Q: What does r2SCAN give for zinc palladium oxide (Zn2PdO4) (#74)?
A: The mean Bader charge (Zn) is 1.36 e, the mean Bader charge (Pd) is 1.49 e and the mean Bader charge (O) is -1.05 e.

Q: What does r2SCAN give for Hf3Ni2Cu (Cmmm)?
A: The mean Bader charge (Hf) is 1.37 e, the mean Bader charge (Ni) is -1.45 e and the mean Bader charge (Cu) is -1.21 e.

Task: estimate the r2SCAN result for LaY3Al4 intermetallic (#123).
Answer: mean Bader charge (La) 0.99 e, mean Bader charge (Y) 1.37 e and mean Bader charge (Al) -1.28 e

Task: estimate the r2SCAN result for ZrTiNi (Pnma).
Answer: mean Bader charge (Zr) 1.19 e, mean Bader charge (Ti) 1.08 e and mean Bader charge (Ni) -2.27 e

Task: estimate the r2SCAN result for Bi4Pd6O19 (I23).
Answer: mean Bader charge (Bi) 2.07 e, mean Bader charge (Pd) 1.53 e and mean Bader charge (O) -0.92 e

Task: estimate the r2SCAN+rVV10 result for C13H18N2O7 (#1).
Answer: mean Bader charge (C) 0.67 e, mean Bader charge (H) 0.12 e, mean Bader charge (O) -1.18 e and mean Bader charge (N) -1.32 e

Task: estimate the r2SCAN+rVV10 result for C20H17O2P (#9).
Answer: mean Bader charge (C) -0.09 e, mean Bader charge (H) 0.08 e, mean Bader charge (P) 3.20 e and mean Bader charge (O) -1.36 e

Q: What does r2SCAN give for V6AuAl intermetallic (#200)?
A: The mean Bader charge (V) is 0.41 e, the mean Bader charge (Au) is -2.04 e and the mean Bader charge (Al) is -0.41 e.

Task: estimate the r2SCAN+rVV10 result for C3H12N12O3 (#2).
Answer: mean Bader charge (C) 1.23 e, mean Bader charge (H) 0.36 e, mean Bader charge (O) -0.60 e and mean Bader charge (N) -0.51 e

Q: What does r2SCAN give for IrCaSiN (#129)?
A: The mean Bader charge (Ca) is 1.53 e, the mean Bader charge (Ir) is -1.65 e, the mean Bader charge (Si) is 2.26 e and the mean Bader charge (N) is -2.14 e.

Q: What does r2SCAN give for TlV3O12Se2 (#173)?
A: The mean Bader charge (Tl) is 0.89 e, the mean Bader charge (V) is 2.32 e, the mean Bader charge (Se) is 2.15 e and the mean Bader charge (O) is -1.01 e.

Task: estimate the r2SCAN result for Mg3Nb6O11 (P-3m1).
Answer: mean Bader charge (Mg) 1.75 e, mean Bader charge (Nb) 1.69 e and mean Bader charge (O) -1.40 e